AuRh2Cr (P4/mmm, no. 123) by DFT (r2SCAN) => width of hyperbolic range 0.00 eV, mean interband ε2 from 800 to 2500 nm 66
SrLa2Co3O9 (P-1) by r2SCAN+U => effective density of valence states at 300 K 1.4e+19 per cm³, distance to the next valence band of its spin 0.17 eV, distance to the valence top of the other spin 0.39 eV
FePdPtAu (P4mm) by DFT (r2SCAN) => reflectance (450 nm) 61 %, reflectance (550 nm) 61 %, reflectance (633 nm) 62 %, reflectance (650 nm) 62 %
CeIr2Si2 (I4/mmm) by DFT (r2SCAN) => formation energy -1.13 eV/atom
ZrInSe2 (P-3m1, no. 164) by r2SCAN+rVV10 => resistivity times mean free path along worst axis 38.7 ×10⁻¹⁶ Ω m²
CuCa2N (Cmcm, no. 63) by DFT (r2SCAN) => mean Bader basin volume (Ca) 14.1 Å³, mean Bader basin volume (Cu) 27.5 Å³, mean Bader basin volume (N) 20.6 Å³
Au2MnMg (P4/mmm, no. 123) by DFT (r2SCAN) => electrons per atom (filled shells, Mn 3d) 5.5, band centre from the Fermi level (filled shells, Mn 3d) -3.50 eV, electrons per atom (filled shells, Au 5d) 9.8, band centre from the Fermi level (filled shells, Au 5d) -5.11 eV
Ga2Sc6CN (Fm-3m, no. 225) by DFT (r2SCAN) => elastic constant (C11) 251 GPa, elastic constant (C12) 44.2 GPa, elastic constant (C44) 89.2 GPa
YPdAl (Pnma) by DFT (r2SCAN) => states at the Fermi level per eV per atom of its element (Y 4d) 0.57, states at the Fermi level per eV per atom of its element (Pd 4d) 0.12, states at the Fermi level per eV per atom of its element (Al 3p) 0.43
Ti2Se3 (C2/c, no. 15) by hybrid DFT (HSE06) => calculated band gap 0.91 eV
Ni13Fe3 (P-6m2, no. 187) by DFT (r2SCAN) => electrons per atom (filled shells, Fe 3d) 6.6, band centre from the Fermi level (filled shells, Fe 3d) -3.63 eV, electrons per atom (filled shells, Ni 3d) 8.8, band centre from the Fermi level (filled shells, Ni 3d) -2.40 eV
SnKO2 (P-1, no. 2), tin-119 Mössbauer spectra by DFT (r2SCAN) => mean isomer shift against CaSnO3 or SnO2 1.38 mm/s
CoPd3 (P4/mmm) by DFT (r2SCAN) => formation energy -0.02 eV/atom
V3MoMn2 (P4/mmm) by DFT (r2SCAN) => log moment slope with log volume 2.07, hydrostatic bulk modulus 124 GPa
Al3ZnAg4La2 (P-4m2, no. 115) by DFT (r2SCAN) => electrons per atom (filled shells, La 5d) 2.2, band centre from the Fermi level (filled shells, La 5d) -1.92 eV, electrons per atom (filled shells, La 4f) 0.1, band centre from the Fermi level (filled shells, La 4f) -1.53 eV, electrons per atom (filled shells, Ag 4d) 9.7, band centre from the Fermi level (filled shells, Ag 4d) -5.37 eV
C18H32MnN2O8P2 (P-1, no. 2) by r2SCAN+rVV10 => elastic constant (C11) 27.4 GPa, elastic constant (C12) 13.5 GPa, elastic constant (C13) 21.2 GPa, elastic constant (C22) 30.8 GPa, elastic constant (C23) 9.7 GPa, elastic constant (C33) 48.8 GPa
RbTl2WCl8 (P2/m) by r2SCAN+U+rVV10 => electron mass (at 9° from the normal to the bc plane) 1.3 m_e, electron mass (at 9° from c) 3.5 m_e, electron mass (along b) 28 m_e
Rh3CoY4 (P4/mmm, no. 123) by DFT (r2SCAN) => bulk modulus 104 GPa
Ca2NiWO6 (P21/c) by r2SCAN+U => mean spins with what they induce (Ni) 2 μB
GaPdSb (P42/mmc, no. 131) by DFT (r2SCAN) => wavelength (dip in reflectance) 520 nm, reflectance (dip in reflectance) 58 %
K2TeI6 (P21/c, no. 14) by r2SCAN+rVV10 => band centre from the valence band top (filled shells, I 5p) -1.24 eV
KLiN2H4 (Pnma, no. 62) by r2SCAN+rVV10 => electron density of states mass 0.51 m_e, effective density of conduction states at 300 K 9.1e+18 per cm³, distance to the next conduction band 0.82 eV, hole mass 2.4 m_e, hole density of states mass 5.7 m_e, effective density of valence states at 300 K 3.4e+20 per cm³
AgLiF5 (I-4, no. 82) by DFT (r2SCAN) => volume 12.7 Å³/atom
Rh2Mg2Si (P4/mbm, no. 127) by DFT (r2SCAN) => elastic constant (C11) 225 GPa, elastic constant (C12) 163 GPa, elastic constant (C13) 64.3 GPa, elastic constant (C33) 174 GPa, elastic constant (C44) 46.0 GPa, elastic constant (C66) 99.5 GPa